crystal; symmetry; system; theory; remark; result
MnCo2In3; P4/mmm; -; SevenNet-l3i5 (machine-learned potential); doubtful: it relaxed to a cell whose proportions differ from the given one's by over 8%; average volume per atom 16 Å³ per atom
Ta2TiSi3C6; P3m1; -; LDA; doubtful: it includes the strain energy of another functional's geometry; formation enthalpy 0.0 eV atom⁻¹
BaSr5SSe3Te2; Cm; -2.4% uniaxial strain along [100]; HSE06; -; average volume per atom 33 Å³ per atom
SrMgZrPt2; No. 119; -; vdW-DF2; -; "elastic stiffness c33 96.15 GPa; elastic stiffness c44 19.39 GPa; Poisson's ratio (Hill) 0.348; isotropic aggregate VP 3.464 km/s; S-wave velocity of the polycrystalline material 1.674 km/s; Debye temperature derived from elastic moduli 192.4 K"